V5Ru in Cmmm (-1.5% biaxial strain in the (100) plane) was studied in LDA, where its N(E) within ~0.2 eV of EF equals 0.907 states/eV per atom.
CsTlSiCl5Br in Imm2 was studied in HSE06, where its theoretical density equals 3.800 g cm⁻³, its average nearest-neighbour interatomic distance equals 2.544 Å, its lattice parameter a equals 7.162 Å, its b-axis length equals 7.376 Å, its unit cell dimension c equals 10.30 Å and its average nearest-neighbor distance at the 6-coordinate Si site equals 2.251 Å.
Sn2Si2CGe3 in Amm2 (under uniaxial strain of -4.5% in the [001] direction) was studied in HSE06, where its volume per atom equals 21 Å3/atom.
Al3Ir2Mg in P4/mmm was studied in LDA, where its ΔHf equals -0.6 eV per atom.
Within HSE06, Al3Ni5 in Cmmm (+3% biaxial strain parallel to (010)) (remark: without LO-TO splitting) is found to have an ω_max(Γ) of 375 1/cm.
Within PET-OMAD-S (machine-learned potential), ordered Sc0.4In0.2Al0.4N in R3m is found to have a K0 of 216 GPa.
Within HSEsol+SOC, AlIr2ZrY in I-4m2 (under uniaxial strain of -1.2% in the [001] direction) is found to have a volume per atom of 19 Å3/atom.
B5PAsSb3 in R3m was studied in SevenNet-0 (machine-learned potential) (remark: without LO-TO splitting), where its ω_max(Γ) equals 651 1/cm.
Within optB88-vdW, ZrTi5Te4 in Cmmm is found to have a calculated band gap of 0.0 eV.
Within r²SCAN, Cs3Li2I5 in Imm2 is found to have a lowest zone-center optical phonon frequency (negative if imaginary) of 25.65 1/cm, a mean electronic dielectric constant ε∞ of 3.076 and a static refractive index n(0) averaged over directions of 1.754.
Ga2Al3Sb3As2 in Imm2 was studied in r²SCAN, where its ΔHf equals -0.4 eV per atom.
SiCN2 in Pmn2_1 was studied in HSE06, where its calculated band gap equals 2.8 eV.
TiHf2CN in R3m was studied in PET-MAD-S 1.6 (machine-learned potential), where its ΔHf equals -1.3 eV per atom.
Within PBEsol, Al2CS in I-42d (remark: without LO-TO splitting) is found to have an ω_max(Γ) of 767 1/cm.
PbHfO4 in I-4m2 was studied in PBEsol on HSE06 bands + SOC, where its one-third of the trace of the electron mobility tensor at room temperature equals 119.6 cm²/(V s), its electron mobility (⊥ c, 300 K) equals 127.2 cm²/(V s) and its mobility of electrons parallel to the c axis at room temperature equals 104.4 cm²/(V s).
Within LDA, ScSbNi2O6 in R3 (remark: not the ground state; doubtful: it includes the strain energy of another functional's geometry) is found to have a ΔHf of -1.8 eV per atom.